r2SCAN predicts that InSn in P4/mmm (+1% uniaxial strain along [100]) (remark: doubtful: the k-mesh, or the interpolation on it, may be too coarse) has a total energy per atom referenced to zero strain of 0.784 meV per atom and a longitudinal stress in uniaxial tension (+) or compression (−) of 0.731 GPa.